First-principles data

compound; space group; case; theory; remark; E_vac − E_VBM [eV]
ditantalum pentoxide(010) surface; Pmmn; t_film = 19.5 Å; r²SCAN; -; 5.9
ScInGa2O6; P-3m1; (10-10) surface, 11.5 Å film; PBE+rVV10L; -; 6.4
aluminum(III) oxide(112̄0) surface; R3̄; t_film = 4.8 Å; LDA; -; 7.3
Bi₂SeTe₂; R3m; 2D sheet, 2-layer-thick film; rev-vdW-DF2; doubtful; 5.9
β-Ge3N4; P63/m; (0001) surface, 7.7 Å film; LDA; -; 6.1
Bi₄SSe₃Te₂; C2/m; 2D sheet, 2-layer-thick film; PBE+D3(BJ); -; 5.2
rutile hafnium(IV) oxide(001) surface; -; t_film = 8.1 Å; HSE06@PBE; -; 6.5
LaB6; Pm-3m; (111) surface, 4.8 Å film; GGA-PBEsol; -; 4.1
CsKSiF₆(110) surface; F4̄3m; t_film = 12.1 Å; GGA-PBEsol; -; 7.9
magnesium metagermanate(100) surface; C2/m; t_film = 12.4 Å; GGA-PBEsol; -; 7.9
TiGeO₄(001) surface; P2₁/c; t_film = 7.4 Å; GGA-PBEsol; -; 6.6
SiGeN₂O(100) surface; P2₁; t_film = 9.7 Å; HSE06@PBE; -; 7.7
ordered Mg₀.₅Cd₀.₅Te(112̄0) surface; P3m1; t_film = 9.3 Å; LDA; -; 5.8
Zn3SSe2; P3m1; (11-20) surface, 8.0 Å film; HSE06@PBE; -; 6.6
Pb5SSe2Te2; R3m; (11-20) surface, 8.8 Å film; PBE0; -; 5.3
alpha-germanium(II) telluride(112̄0) surface; -; t_film = 12.5 Å; HSE06@PBE; -; 4.8